DFT results

Sr3Ni2O6 in R-3c, temperature: 300 / Boltzmann equation in PET-OMat, on a structure that the potential relaxed and DFT didn't / average phonon broadening relative to mode frequency at 300 K from the BTE with a machine-learning force field: 2.80 % / MLIP-BTE fraction of phonon thermal conductivity arising from intermode tunneling at 300 K: 9.40 % / relative contribution of four-phonon processes to the scattering of heat-carrying modes at 300 K, from the Boltzmann transport equation with a machine-learned potential: 5.1 % / Λ50 at 300 K (phonon BTE, MLIP): 29.7 nm
AgYS2 in P3m1, no. 156 / hybrid DFT (HSE06) / calculated smallest valence-to-conduction band separation at the same k-point: 3.28 eV / calculated Eg^SOC: 3.13 eV
Cu2PbSiS4 in P3_121, no. 152 / hybrid DFT (HSE06) / magnetization M: 0.00 μB/atom
Ca2Zr7O16 in P-1 / DFT (r2SCAN) / E_f: -3.66 eV per atom